ωB97X-D3(BJ) predicts that the gas-phase conversion of IrCl₃ to Ir(CH₃O)Cl₂ via protonolysis by CH₃OH with release of HCl has a length of the reacting Ir–Cl bond in the first reactant of 2.18 Å, a MBO of the reacting Ir–Cl bond in reactant 1 of 1.14, a Hirshfeld charge of Ir in the first reactant of 0.28 e, a second reactant's reacting H–O bond length of 0.96 Å and a H-O Mayer BO (reacting bond, reactant 2) of 0.98.
ωB97X-D3(BJ) gives the gas-phase protolysis Ir(acac)(cod) + HCl → Ir(cod)Cl + Hacac (Hacac: acetylacetone (enol), acac: acetylacetonate, cod: 1,5-cyclooctadiene) a newly formed Ir–Cl bond distance in product 1 of 2.29 Å, a MBO(Ir–Cl) for the new bond in the first product of 0.84, a net atomic charge of Ir in the first product by Hirshfeld partitioning of 0.24 e, a length of the newly formed H–O bond in the second product of 1.01 Å and a H–O Mayer bond order in the second product (new bond) of 0.86.
ωB97X-D3(BJ) gives gaseous IrCl(CO)3⁺ (doublet, cation of: tricarbonylchloroiridium) an Ir–Cl interatomic distance of 2.247 Å, a shortest Ir–C bond length (central atom to ligand) of 1.952 Å, a longest centre–ligand distance r_max(Ir–C) of 1.992 Å, a smallest C–Ir–C bond angle of 93 deg, a max. bond angle C-Ir-C of 174 deg and a minimum C-Ir-Cl angle of 87 deg.
ωB97X-D3(BJ) predicts that gaseous IrCl2(OH)⁺ (doublet, cation of: dichloro(hydroxo)iridium) has a centre-to-ligand Ir–Cl distance of 2.104 Å, an Ir–O interatomic distance of 1.795 Å, a θ(Cl–Ir–Cl) of 124 deg, a minimum Cl-Ir-O angle of 117 deg and a largest chlorine–iridium–oxygen bond angle of 118 deg.
ωB97X-D3(BJ) gives gaseous IrCl(CO)2 (name: dicarbonylchloroiridium) an Ir–Cl interatomic distance of 2.232 Å, a centre-to-ligand Ir–C distance of 1.824 Å, a θ(C–Ir–C) of 83 deg and an angle between the Ir–C and Ir–Cl bonds of 138 deg.
ωB97X-D3(BJ) predicts that the product complex of the gas-phase ligand exchange IrCl(CO)3 + Zn(C2H5)2 → Ir(C2H5)(CO)3 + Zn(C2H5)Cl (singlet) has an Ir–Cl distance (bond broken in the reaction) of 3.63 Å, an iridium-chlorine bond order from Mayer analysis for the bond that the reaction breaks of 0.00, a Zn–C distance (bond broken in the reaction) of 3.38 Å, a zinc-carbon bond order from Mayer analysis for the bond that the reaction breaks of 0.03, an Ir–C separation for the bond created by the reaction of 2.15 Å and an Ir–C Mayer BO (bond made in the reaction) of 0.79.
PBE0-D3(BJ) predicts that gaseous IrCl4 (remark: a ground state's spin is unsure) has an Ir-Cl bond distance, center to ligand of 2.214 Å, an intrinsic atomic orbital charge on the central Ir of 1.04 e and a QTAIM charge on the central Ir of 1.25 e.
ωB97X-D3(BJ) predicts that the intermediate complex on the reactant side of the transition state for the gas-phase insertion IrCl₃ + SiH₂ → Ir(SiH₂Cl)Cl₂ (triplet multiplicity) has an Ir–Cl distance (bond broken in the reaction) of 2.26 Å, an iridium-chlorine bond order from Mayer analysis for the bond that the reaction breaks of 0.90, an Ir–Si separation for the bond created by the reaction of 2.15 Å, an Ir–Si Mayer BO (bond made in the reaction) of 1.53, a Si–Cl separation for the bond created by the reaction of 3.15 Å and a Si–Cl Mayer BO (bond made in the reaction) of 0.12.